Calculated properties

initially bare Mo(100), then modified (added N: 15.2 per nm²), recoil ejection of MoN from the surface, kick along the outward normal to the group MoN as a whole with ligands that it shared with its neighbours, which has 8 Mo-Mo, 3 Mo-N and 2 N-Mo bonds to the surface and whose Mo lies 1.07 Å below the highest atom, 0.79 nm² cell at 0 K; r2SCAN (remark: this method missed its lab check on differences between elements' cohesive energies); single-point removal energy of neutral MoN with no geometry optimization 10.17 eV
bare anatase TiO2(001) after bromine-for-oxygen substitution (7.0 O nm⁻² replaced, Br:O exchange ratio 2:1), lateral cell area of 1.28 nm²; r2SCAN+rVV10 (remark: a rebuilt layer, which a real surface needn't reach; from a provisional projection; the starting surface has a lower form); ICOHP(Br-Ti), mean for added Br bonded to 1 Ti -4.36 eV; mean ICOBI per Br–Ti bond, added Br with 1 Ti neighbours 1.07
the reaction Ir(MeCp)(chd)* → Ir(cyclo[CH2CHCHCHCHCH])(MeCp)* + H* on Ir(111) precovered with 5.6 CO per nm², 1.61 nm² cell, chd: 1,3-cyclohexadiene; r2SCAN+rVV10//rev-vdW-DF2 (remark: the same calculation in rev-vdW-DF2 missed its lab check on clean surfaces' barriers; any barrier to entering the layer is left out); transition-state energy relative to the gas-phase reactant -1.13 eV
α-cristobalite SiO2(101) at a hydroxyl coverage of 4.9 nm⁻² (one OH per silanol Si), reaction O-W(NtBu)2(NMe2)* + H → O-W(NtBu)2(NMeCH2)* + H2 (hydrogen abstraction by a radical; following O-H* + W(NtBu)2(NMe2)2 → O-W(NtBu)2(NMe2)* + HNMe2; the grafted W is bonded to one O of the surface), periodic cell with a 1.63 nm² cross section; r2SCAN+rVV10; highest occupied orbital energy E_HOMO of the unreacted slab (vacuum level at zero) -5.58 eV; lowest unoccupied orbital energy of the unreacted slab on the vacuum scale -1.39 eV; change in outward dipole moment per cell from the initial surface to the transition state -0.24 e Å
bare W(110) plus 7.1 Cl/nm², one impact of a neutral 25 eV Ar atom, incident along the normal, aimed at a point 0.1 Å from the highest atom, which is Cl, on a line that passes 0.08 Å from Cl 1.9 Å above the top and 1.30 Å from W 0.1 Å below the top, slab at 0 K; r2SCAN (remark: not checked against measurements; one trajectory, not a mean; too near zero to tell its sign); net impact-induced energy change after slab relaxation, counting departed species at rest and taking the unimpacted slab plus free projectile as zero 0.07 eV
4H-silicon carbide, vanadium on the silicon site paired with sulfur on the carbon site, 4H polytype, charge +2, spin 1/2, on the quasi-cubic site of C and the quasi-cubic site of Si, about Cs symmetry, nucleus: Si with 4 C at 1.87 to 1.90 Å, 3.19 Å from the atom with the most spin, mean of 2 alike; HSE06 (remark: the isotropic part lacks core polarization); isotropic hyperfine constant a(²⁹Si) -7.68 MHz; A_dip(²⁹Si) (A∥ = A_iso + 2A_dip) -0.61 MHz
amorphous InGaZnO4 (cooled at 3 K/ps), Ga atom (bonded to 4 O; 1.95 Å from the defect) at an O vacancy with one H 4.4 Å away (charge +1; as H on metal; the missing O was bonded to 2 Ga and 1 Zn; the metals nearest to the vacant site are Ga at 1.8 Å, Ga at 2.0 Å, Zn at 2.7 Å, Zn at 2.9 Å and Zn at 3.2 Å); LAK on r2SCAN geometries (remark: such values missed their lab check; a learned potential made the glass); quadrupole interaction constant C_Q of the ⁷¹Ga nucleus 17.6 MHz
TaSi2 (tantalum disilicide) (space group P6222), diffusion of interstitial phosphorus, kick-out path (P onto the Si site, Si ejected), highest saddle for diffusion in 3D, P bonded to 4 Si and 3 Ta, with off-lattice host Si; r2SCAN; nearest P–Si separation 2.17 Å; nearest P–Ta separation 2.49 Å; distance from P to the nearest ideal Si lattice site (vacant) 1.43 Å
cubic yttrium oxide, manganese interstitial (Mn_i); DD-RSH-CAM (remark: a lower state may be missing; this method missed its lab check); highest stable charge q 4 e
Ru (ruthenium) (space group P63/mmc), C_i–S_Ru defect pair, supercell: 96 sites, separation: 1.77 Å, shared host neighbors: none, Ru neighbors of C: 4; RPBE on rescaled r2SCAN geometries (remark: not checked against measurements; the interaction reaches far, so further shells and periodic images may matter); E_bind (> 0 attractive, < 0 repulsive) 0.460 eV
AlF2–F bond-breaking step AlF3* → AlF2* + F* on Al-terminated D023-ZrAl3(110); rev-vdW-DF2 (remark: this method missed its lab check); activation barrier relative to the adsorbed reactant 0.53 eV; transition-state energy relative to the gas-phase reactant -1.76 eV
scission of surface-bound CH3NH2 into surface-bound CH3 and NH2 on Pt(111); RPBE//rev-vdW-DF2 (remark: not checked against measurements); ΔE_rxn (species adsorbed separately) 0.55 eV
gaseous CrO2H(NMe2), name: (dimethylamido)hydridodioxochromium; ωB97M-V//ωB97X-D3(BJ); energy of the optimised anion relative to the vertically formed anion -0.50 eV
interstitial O near the interface of SiO2 on the polar faces of 4H-SiC, 7.2 Å into the 4H-SiC from interface 1, the Si face, (0001), of 4H-SiC against SiO2, bonded to 1 C + 2 Si at charge +2, bonded to 4 Si at charge -2; HSE06 (remark: one site in one model); spin-only total magnetic moment of the supercell, charge state +2 0.00 Bohr magnetons; O–C bond length, the shortest bond of the O atom, in charge state +2 1.318 Å; q_IAO(O), charge state +2 -0.50 e
protolytic cleavage of a ligand from Ga(CH3)3 by (CH3)2NNH2 yielding Ga(CH3N(CH3)NH)(CH3)2 and CH4 in the gas phase; ωB97X-D3(BJ); Ga–C interatomic distance for the bond that reacts in the first reactant 1.97 Å; first-reactant Mayer bond order for the Ga–C bond that undergoes reaction 1.03; net charge on the Ga atom in reactant 1 by Hirshfeld partitioning 0.52 e; length of the reacting H–N bond in the second reactant 1.01 Å; H-N Mayer BO (reacting bond, reactant 2) 0.99
thermal ALD of CuAl on Al/Cu-terminated η2-CuAl(001) (axes b < c < a) from [Cu(Me-amd)]2, then AlH3(N(CH3)3), doses: 10 Pa for 2 s then 100 Pa for 10 s, with 5 s purges, Me-amd: N,N'-dimethylacetamidinate; a mean-field microkinetic model on RPBE//rev-vdW-DF2 (worse than guessing on published processes) (remark: this model missed its lab check; growth from the precursor alone may be false; the precursor already loosens a ligand as it lands; the model has no sink for the precursor's carbon, so any that stays limits growth; the cycles deposit an excess of the co-reactant's metal, off the film's composition; the co-reactant alone keeps depositing its own metal); net growth per cycle (GPC) of Al at 100 °C 1300 atoms/nm²; net growth per cycle (GPC) of Cu at 100 °C 3.8 atoms/nm²; net growth per cycle (GPC) of Al at 200 °C 130000 atoms/nm²; net growth per cycle (GPC) of Cu at 200 °C 3.4 atoms/nm²
diamond-cubic germanium (space group Fd-3m), substitutional carbon paired with substitutional carbon (C_Ge–C_Ge), N↑ − N↓ equivalent to 0 μB at q = -2 and 1 μB at q = -3, higher-lying local minimum at q = -2; HSE06 (remark: the pair isn't bound at some charges); ΔQ (-2/-3) 2.00 amu^½ Å; maximum ionic displacement between the -2 and -3 charge states 0.10 Å
hexagonal gallium nitride, niobium on the gallium site (Nb_Ga), charge 0, spin 1, about C3v symmetry, nucleus: N with 3 Ga at 1.93 Å and 1 Nb at 2.16 Å, 2.16 Å from the atom with the most spin; r2SCAN on HSE06 geometries (remark: in a test radical the isotropic part was over 25% off the all-electron value); ¹⁴N Fermi contact hyperfine constant -0.83 MHz; ¹⁴N anisotropic hyperfine constant b (A∥ = a + 2b) -0.60 MHz
cleavage of the Si-N bond in Si(NH2)2(OH)-NH2 (Si3N4 cluster model) by aqueous F⁻ in the presence of NH4⁺, associative route in 1 M pre-associated etchant with 3 extra explicit solvent waters; ωB97M-V/SMD//B3LYP-D4 (remark: this method missed its lab check; ωB97M-V's Si-N barriers are far below those from measured etch rates); Gibbs energy of activation at 25 °C taken as the largest increase from the reactants or any preceding minimum 30.2 kJ mol⁻¹; log10 of the Eyring rate constant per bond (s⁻¹) at 25 °C and 1 M preassociated etchant 7.5
hydroxylated α-Al2O3(0001) with 15.3 bridging OH per nm², reaction O-H* + Ge(OMe)4 → O-Ge(OMe)3* + MeOH (first ligand exchange), periodic cell with a 1.37 nm² cross section; RPBE//r2SCAN+rVV10 (remark: not checked against measurements); final-state energy with the by-product desorbed, referenced to the isolated reactants 0.49 eV; energy of the separated products relative to the separated reactants for the best site identified 0.26 eV; reaction energy from isolated reactants to adsorbed products (before desorption) 0.32 eV; energy change on desorption of the product molecule (adsorbed → gas) 0.17 eV
one H atom on free-standing graphene with a divacancy whose 4 rim atoms are replaced by O; RPBE-D3(0) on r2SCAN+rVV10 geometries (remark: barely checked against measurements); E(host) + E(free atom) − E(host + atom) at the lowest-energy site 2.15 eV; formation energy at the deepest site with ½ H2 as reference 0.13 eV; lowest-energy-site energy relative to adsorption on the pristine layer -1.32 eV
monoclinic hafnium oxide (space group P21/c), lithium interstitial paired with titanium on the hafnium site (Li_i–Ti_Hf), charge +1, atom: Ti with 7 O at 1.91 to 2.49 Å and 1 Li at 2.37 Å, part of the defect; PBEsol ΔSCF on r2SCAN geometries (remark: such values missed their lab check, which had only other elements); Ti 2p core-level binding energy shift relative to substitutional Ti on the Hf site in charge state 0 0.22 eV
gas-phase reaction [Li(OtBu)]2 → 2 Li(OtBu); a collision-limit estimate on r2SCAN-D4//PBE0-D3(BJ) (remark: not checked against measurements); upper bound on log10(k∞/s⁻¹) at 200 °C -8.3; upper bound on log10(k∞/s⁻¹) at 300 °C -3.7; upper bound on log10(k∞/s⁻¹) at 400 °C -0.5
amorphous Ta4N5 with one added Ru atom, optimized from starting points in the largest free-volume pockets, avg. over sites; RPBE on r2SCAN geometries (remark: the same calculation in r2SCAN missed its lab check; a learned potential made the glass; an estimate, as the glass settled further at some sites; the glass settled further at some sites; single hops understate the barrier to diffusion); dissolution energy at the saddle point of the lowest-barrier hop, relative to bulk Ru 2.18 eV